Calculated properties

r2SCAN meta-GGA gives Fe2CoAl2Ga2 (space group Fmmm) a lattice constant a of 5.688 Å, a lattice constant b of 7.913 Å, a lattice constant c of 7.956 Å, a density of 6.752 g/cm³, a mean distance to the nearest neighbour of 2.436 Å and a shortest distance from Fe to its first shell of neighbours of 2.436 Å.

rVV10 predicts that C16H28CuN2O2 (space group No. 15) (biaxial ε∥ = -0.75%, (100) plane) (remark: doubtful) has a hole mass (harmonic mean over directions) of 5.304 m_e.

DFT-LDA predicts that CS2 (space group No. 64) (external pressure of 2 GPa) has an electron effective mass of 0.45 m_e.

r2SCAN meta-GGA gives AgTiLaN (space group No. 63) a formation energy of -1.02 eV/atom.

HSE06 hybrid DFT predicts that RhPt6Co4Fe (space group No. 25) (remark: doubtful) has a formation energy of -0.45 eV/atom.

GGA-PBEsol predicts that InRuMn2 (space group No. 216) has a density of states within about 0.2 eV of the Fermi level of 0.780 states/eV per atom, a mean Fermi velocity of 2.140 10⁵ m/s, a spin polarisation near the Fermi level of 79.61 % and a largest spin moment on one atom of 3.320 μB.

GGA-PBEsol predicts that InCu4Mn (space group No. 216) (parallel spin configuration) has a lattice constant a of 6.858 Å, a density of 8.731 g/cm³ and a mean distance to the nearest neighbour of 2.559 Å.

HSE06+D3 gives Pt2ZrSe6 (space group No. 12) (biaxial ε∥ = +1.2%, (001) plane) a calculated band gap of 1.03 eV.